According to PBEsol on HSE06 geometries, the Sc–O complex (Sc_Si–O_i) in 4H-SiC (4H polytype, charge +1, spin 1, on the quasi-cubic site of Si, about C1 symmetry, nucleus: C with 3 Si at 1.85 to 1.88 Å and 1 Sc at 2.13 Å, 3.68 Å from the atom with the most spin) (remark: the ground state is unsure) has a ¹³C isotropic hyperfine parameter a_iso of 14.5 MHz, a dipolar ¹³C hyperfine coupling constant T (A∥ = a_iso + 2T) of 15.9 MHz and a ∫(ρ↑ − ρ↓) dV over the atom's Voronoi cell of 0.332 electrons.
According to hybrid DFT (HSE06), a Mg-vacancy complex (MgC–VC) in cubic diamond (C) (charge -3, spin 1/2, about Ci symmetry, nucleus: C with 4 C at 1.53 to 1.55 Å, 2.43 Å from the atom with the most spin, mean of 2 alike) has a ¹³C isotropic hyperfine parameter a_iso of 11.0 MHz, a dipolar ¹³C hyperfine coupling constant T (A∥ = a_iso + 2T) of 1.72 MHz, a ∫(ρ↑ − ρ↓) dV over the atom's Voronoi cell of 0.012 electrons, a local s-channel spin population (PAW-sphere projection) of 0.002 electrons and a local p-channel spin population (PAW-sphere projection) of 0.008 electrons.